DFT-r2SCAN run on LiMgTiF6 (P312) finished: crystallographic density Dx = 3.37 g/cm3, energy relative to the most stable decomposition products = 12 meV/atom, energy of cohesion = 5.07 eV/atom
r2SCAN, an upper bound run on triclinic Bi12 Mo3 O36 Te2 W1 (P1) finished: E_nonpolar − E_polar = 13.3 meV/atom, polarisation reversal barrier = 13.3 meV/atom
r2SCAN+rVV10 run on hexagonal Hg3 S6 Ta1 W2 (P6̄2m) finished: K0 = 52 GPa
r2SCAN+rVV10 run on SiS2F12 (R-3), (01-15) surface finished: surface energy σ = 0.2 J/m²
DFT-r2SCAN run on tetragonal YB₄ (yttrium tetraboride) (P4/mbm), (211) face finished: surface energy σ = 2.2 J/m²
GW (G0W0@r2SCAN) run on Ca3Mg6Sn2Si3 (P63/m), start: r²SCAN finished: computed Eg = 0.5 eV
DFT-r2SCAN run on CuZn2GaS4 (I-42m) finished: crystallographic density Dx = 4.27 g/cm3, energy relative to the most stable decomposition products = 3 meV/atom, energy of cohesion = 3.52 eV/atom
DFT-r2SCAN run on rhombohedral Ca1 La1 Se2 (R3̄m) finished: ΔEf = -2.2 eV/atom
DFT-r2SCAN run on orthorhombic Ir2 Mg1 Sn2 (Pmmn) finished: net spin moment = 0.0 Bohr magnetons per atom
DFT-r2SCAN run on Nb3W (Immm), (013) surface finished: surface energy σ = 2.8 J/m²
r2SCAN+rVV10 run on orthorhombic Hg1 In2 Te4 (P2₁2₁2₁) finished: ΔEf = -0.4 eV/atom
DFT (LDA) run on orthorhombic La1 Rh2 Ru1 Si2 (Imma) finished: elastic shear modulus = 97 GPa, tensile modulus = 249 GPa